First-principles data

formula, theory, remark, thermochemical threshold energy at 0 K [eV]
OH⁻ + SiO fragmentation channel in DEA to gaseous SiO(OH), ωB97M-V//ωB97X-D3(BJ), not checked against measurements, 0.78